- indium oxide fluoride (space group P2₁/c, monoclinic), at the lattice parameters of ScOF: DFT-r2SCAN calculated minimum direct band gap 1.893 eV
- NaKSe (space group R-3m): SCAN0 calculated minimum direct band gap 3.271 eV
- Ca₃SeC₃ (space group P6̄m2, hexagonal): DFT-HSE06 calculated minimum direct band gap 2.796 eV
- InSbS₃ (space group Pmn2₁, orthorhombic): DSH calculated minimum direct band gap 1.577 eV